| Crystal | Space group | System | Functional | Remark | Result |
|---|---|---|---|---|---|
| triclinic ordered In0.8Al0.2P0.4Sb0.6 | No. 1 | neutral hydrogen interstitial, 30-atom cell, from the pure elements | SOGGA11 | doubtful: it includes the strain energy of another functional's geometry | ΔE_f 1.0 eV |
| orthorhombic Al7As3P3Sb | No. 44 | neutral arsenic vacancy (site 3 of 3), 28-atom cell | DFT (LDA) | - | calculated E_LUMO − E_HOMO 0.000 eV |
| V5Ir | Cmmm | (100) surface, 8.5 Å film | vdW-DF2 | - | calculated E_gap 0.0 eV |
| tetragonal GeS2 | No. 137 | selenium atom occupying a sulfur lattice site, 1 in 16 | r2SCAN+D3(BJ) | - | lattice parameter along the a axis 3.488 angstrom; unit-cell edge length c 11.05 angstrom; average of the 2 shortest interatomic distances from the doping site 2.352 angstrom; volume change per atom 1.064 % |
| CaNiGa4 | Pmma | (001) surface, 13.6 Å film | BEEF-vdW | - | E_vac − E_F 3.4 eV |
| Hf2RuRh | Fm-3m | (110) surface, 9.1 Å film | hybrid DFT (HSE06) | - | electronic DOS in a window of about ±0.2 eV centered on the Fermi energy 0.382 states/eV per atom |
| MgHgZnS3 | P3m1 | In substituting for Hg (site 2 of 2), 1 in 8 | DFT (PBEsol) | doubtful: the moment doesn't fit the electron count, so bands are partly filled on this k-mesh | M_tot per cell 0.714 μ_B; largest single-site spin moment (m_max) 0.043 μ_B |
| PdBi2MnO6 | R3 | Fe substituting for Mn, 1 in 4 | LC-ωPBE | not the ground state; doubtful: the moment doesn't fit the electron count, so bands are partly filled on this k-mesh | calculated largest eigenvalue gap in the neighborhood of the Fermi level 0.938 eV; calculated E_LUMO − E_HOMO 0.000 eV; M_tot per cell 8 μ_B; largest single-site spin moment (m_max) 4.154 μ_B |
| orthorhombic La2MnPd3Sb4 | No. 21 | germanium atom occupying an antimony lattice site (site 2 of 3), 1 in 12 | DFT (r2SCAN) | not the ground state | electronic DOS in a window of about ±0.4 eV centered on the Fermi energy 0.378 states/eV per atom; near-E_F spin polarization -6.06 %; M_tot per cell 13.03 μ_B; largest single-site spin moment (m_max) 4.185 μ_B |
| tetragonal AlMgRh2 | No. 123 | neutral magnesium on the aluminum site, 32-atom cell, from the pure elements | DFT (r2SCAN) | - | ΔE_f 1.6 eV |
| monoclinic Ca2GaPd2 | No. 15 | (010)-oriented surface, 8.5 Å film | DFT (PBEsol) | - | E_vac − E_F 3.3 eV |
| Mg2IrCu3 | R-3m | neutral Mg-on-Ir antisite, 24-atom cell, from the pure elements | DFT (r2SCAN) | - | ΔE_f 1.2 eV |
| monoclinic ordered PbS0.25Se0.25Te0.5 | No. 8 | (010)-oriented surface, 4.4 Å film | DFT (PBEsol) | - | calculated E_gap 1.2 eV |
| Sr3CaHf4O12 | Pm | H substituting for O (site 2 of 8), 1 in 24 | DFT (r2SCAN) | - | lattice parameter along the a axis 5.729 angstrom; unit-cell parameter b 8.127 angstrom; unit-cell edge length c 5.780 angstrom; average of the 2 shortest interatomic distances from the doping site 2.159 angstrom; volume change per atom 0.223 % |
| orthorhombic ordered AlAs0.6Sb0.4 | No. 44 | - | DFT (PBEsol) | doubtful | static dielectric constant κ 13 |
| tetragonal AsBaCu | No. 109 | (110)-oriented surface, 6.2 Å film | hybrid DFT (HSE06) | - | calculated E_gap 1.2 eV |
| orthorhombic B2NP | No. 26 | (110)-oriented surface, 12.5 Å film | DFT (PBEsol) | - | VBM depth below vacuum 5.1 eV |
| monoclinic Fe4GaInNi | No. 8 | - | DFT (PBEsol) | - | volumetric mass density 8.857 g cm⁻³; mean NN distance 2.408 angstrom; average nearest-neighbor distance around Ga (CN = 14) 2.715 angstrom; average nearest-neighbor distance around In (CN = 14) 2.764 angstrom |
| rhombohedral Na2O6TeTi | No. 148 | - | r2SCAN+D3(BJ)-ATM | - | formation energy -2.1 eV/atom |
| monoclinic OSc4 | No. 15 | molybdenum atom occupying a scandium lattice site (14-fold site), 1 in 24 | DFT (r2SCAN) | - | electronic DOS in a window of about ±0.4 eV centered on the Fermi energy 0.740 states/eV per atom; near-E_F spin polarization -25.07 %; M_tot per cell 12.28 μ_B; largest single-site spin moment (m_max) 0.511 μ_B |
| monoclinic Au2Ca4Sr | No. 11 | (100)-oriented surface, 7.6 Å film | DFT (LDA) | - | electronic DOS in a window of about ±0.2 eV centered on the Fermi energy 0.806 states/eV per atom |
| trigonal Co8NbTa2W | No. 156 | neutral carbon interstitial, 36-atom cell | DFT (r2SCAN) | - | maximum atomic displacement in the host lattice 0.471 angstrom |
| TiNb2Mo2Co | I4/mmm | - | DFT (r2SCAN) | - | volumetric mass density 8.627 g cm⁻³; mean NN distance 2.706 angstrom; lattice parameter along the a axis 4.471 angstrom; unit-cell edge length c 18.66 angstrom; average nearest-neighbor distance around Ti (CN = 8) 2.701 angstrom; average nearest-neighbor distance around Nb (CN = 8) 2.735 angstrom |
| Zn2Al3MnS8 | R-3m | - | hybrid DFT (HSE06) | - | largest single-site spin moment (m_max) 4.091 μ_B |